Zn5S3TeSe (space group P1) by DFT-r2SCAN (remark: doubtful: it includes the strain energy of another functional's geometry) → energy of mixing ΔE_mix (reference states: Zn5S3Se2 and Zn5S3Te2, both in space group C2) 4.023 meV/atom